DFT results

crystal & functional & d(In-I) to the leaving ligand in the reactant [Å] & summed Wiberg-Mayer bond order to the departing ligand & relaxed force constant of the breaking bond [N/m] & Bader fragment charge of the leaving ligand before dissociation [e] & electronic dissociation energy to unrelaxed fragments [kJ/mol] \\
\hline
gas-phase reaction InMe2I → InMe2 + I & PBE0-D3(BJ) & 2.706 & 1.00 & 123 & -0.54 & 352 \\